Simulation summary

1. tetragonal CsHf10CoZn3Bi4 (P4mm, tetragonal): r²SCAN B0 58 GPa
2. CaMgTeSe (P63mc): r2SCAN+rVV10 B0 52 GPa
3. Cu3Ir3S8 (R-3m): r²SCAN B0 115 GPa
4. triclinic Ba2FeS4 (P-1, triclinic): r2SCAN+rVV10 B0 42 GPa
5. tetragonal ordered Hf0.5Ti0.5Au (P4mm, tetragonal): r²SCAN B0 147 GPa
6. monoclinic Ba3WO6 (P21/c, monoclinic): r²SCAN B0 104 GPa
7. orthorhombic PoO(TeO3) (P212121, orthorhombic): r2SCAN+rVV10 B0 54 GPa
8. orthorhombic Nb2C (Pnnm, orthorhombic): r²SCAN B0 236 GPa